Computed values

We ran HSE06 on KClF6 (R-3m) (+1.6% biaxial strain in the (11-20) plane) and found that its volume is 16 Å³/atom.